According to r²SCAN, an O atom (bonded to 3 In and 1 Ga; 3.86 Å from the defect) at interstitial H (charge +1; as a hydroxyl; nearest metals In at 2.6 Å, Zn at 2.7 Å, In at 2.7 Å, Ga at 2.7 Å and In at 2.8 Å) in amorphous In-Ga-Zn oxide (In:Ga:Zn = 3:1:1) (remark: not checked against measurements; a learned potential made the glass; without the cell's charged background, about 0.2 eV higher per unit of positive charge; with the core hole its sign may differ) has an initial-state O 1s binding-energy shift (relative to its element's mean in the defect-free film) of 0.65 eV and an initial-state O 1s binding-energy shift (relative to the same atom without the defect) of 0.31 eV. According to r²SCAN, an O vacancy with added 2 H near the interface of amorphous Al2O3 on amorphous InGa3Zn2O8 (1.1 Å into the amorphous InGa3Zn2O8 from interface 1) (remark: one site in one model; a lower structure may be missing; includes a wider rearrangement of the stack; not checked against measurements) has a binding energy (positive if bound) relative to 2 free H atoms (charge +2 before and after) of 5.24 eV and a binding energy (positive if bound) relative to 2 free H atoms (Fermi level at the CBM of amorphous InGa3Zn2O8) of 5.24 eV. According to B2GP-PLYP-D3(BJ)//ωB97X-D3(BJ), the gas-phase ion-pair formation e⁻ + AlMe3(C2H4) → AlMe2(C2H4)⁺ + CH3⁻ + e⁻ (remark: not checked against measurements) has a thermochemical threshold energy at 0 K of 8.89 eV. According to scalar-relativistic CCSD(T), an isolated neutral Ga–Te atom pair (lowest-energy state found, with respect to the isolated atoms) (remark: not checked against measurements) has an interaction energy (0.8 Å apart) of 470.6 eV, an interaction energy (0.9 Å apart) of 285.9 eV, an interaction energy (1 Å apart) of 175.2 eV, an interaction energy (1.1 Å apart) of 109.6 eV, an interaction energy (1.2 Å apart) of 69.80 eV and an interaction energy (1.3 Å apart) of 44.92 eV.